First-principles data

Pb2InYO7 in No. 74, constrained to the YInRu2O7 lattice
functional: HSE06
theoretical smallest direct gap: 2.374 eV

Cu2PbSiTe4 in No. 23
functional: SCAN
remark: doubtful: it includes the strain energy of another functional's geometry
energy of formation: -0.04 eV/atom

C13H10N4O5 in No. 5
functional: r²SCAN+D3(BJ)-ATM
theoretical smallest direct gap: 2.134 eV

AuAgCl4 in No. 12, +1.5% [001] uniaxial strain
functional: evGW0@r²SCAN
theoretical smallest direct gap: 3.414 eV

BeNa2GeP2 in No. 156
functional: r2SCAN
volume: 19.5 Å³/atom

SnTeS4 in P-1, P-1 order with 50% unlike pairs
functional: evGW0@r²SCAN
theoretical band gap: 1.90 eV

SnGaLaCa in No. 38
functional: SG4
theoretical band gap: 0.00 eV

ScLaMg6 in No. 123
functional: LAK
density of states within about 0.2 eV of the Fermi level: 0.474 states/eV per atom